Computed values

- diamond cubic Si (space group Fd-3m), interstitial Ti, charge 0, spin 1, about C3v symmetry, nucleus: Si with 4 Si at 2.33 to 2.44 Å and 1 Ti at 2.43 Å, 2.43 Å from the atom with the most spin: r2SCAN on HSE06 geometries (remark: the ground state is unsure; the isotropic part lacks core polarization) ²⁹Si isotropic hf coupling (A_xx + A_yy + A_zz)/3 30.3 MHz, silicon-29 dipolar hyperfine coupling constant (A∥ − A_iso)/2 -0.79 MHz
- 4H-SiC, Ga_Si–C_i, 4H polytype, charge 0, spin 1/2, on the quasi-cubic site of Si, about Cs symmetry, nucleus: Si with 5 C at 1.84 to 1.98 Å, 1.97 Å from the atom with the most spin: hybrid DFT (HSE06) (remark: the isotropic part lacks core polarization) ²⁹Si isotropic hf coupling (A_xx + A_yy + A_zz)/3 34.6 MHz, silicon-29 dipolar hyperfine coupling constant (A∥ − A_iso)/2 1.87 MHz
- Si2N2O (space group Cmc21), Co on Si's site, charge 0, spin 5/2, about C1 symmetry, nucleus: Si with 1 O at 1.62 Å and 3 N at 1.71 to 1.73 Å, 2.98 Å from the atom with the most spin: PBEsol on HSE06 geometries (remark: the isotropic part lacks core polarization) ²⁹Si isotropic hf coupling (A_xx + A_yy + A_zz)/3 -2.98 MHz, silicon-29 dipolar hyperfine coupling constant (A∥ − A_iso)/2 -0.71 MHz
- β-Ga2O3 (space group C2/m), Mg_Ga–Si_Ga, charge +1, spin 1/2, on the Ga site with 4 O at a mean 1.84 Å and the Ga site with 6 O at a mean 2.00 Å, about C1 symmetry, nucleus: Si with 4 O at 1.64 to 1.66 Å, part of the defect, 4.48 Å from the atom with the most spin: PBEsol on HSE06 geometries (remark: the isotropic part lacks core polarization) ²⁹Si isotropic hf coupling (A_xx + A_yy + A_zz)/3 0.22 MHz, silicon-29 dipolar hyperfine coupling constant (A∥ − A_iso)/2 -0.14 MHz
- zinc-blende SiGe (space group F-43m), Ga on Si's site next to a vacancy of Si, an ordered alloy, charge 0, spin 1/2, about C1 symmetry, nucleus: Si with 4 Ge at 2.39 to 2.42 Å, 6.0 Å from the atom with the most spin: hybrid DFT (HSE06) (remark: the isotropic part lacks core polarization) ²⁹Si isotropic hf coupling (A_xx + A_yy + A_zz)/3 -14.2 MHz, silicon-29 dipolar hyperfine coupling constant (A∥ − A_iso)/2 -3.63 MHz
- β-Si3N4, Ge_Si–P_Si, charge 0, spin 1/2, about C1 symmetry, nucleus: Si with 4 N at 1.72 to 1.74 Å, 5.93 Å from the atom with the most spin: DD-PBE0 on HSE06 geometries (remark: this charge is never the stable one; the isotropic part lacks core polarization) ²⁹Si isotropic hf coupling (A_xx + A_yy + A_zz)/3 -25.2 MHz, silicon-29 dipolar hyperfine coupling constant (A∥ − A_iso)/2 -1.38 MHz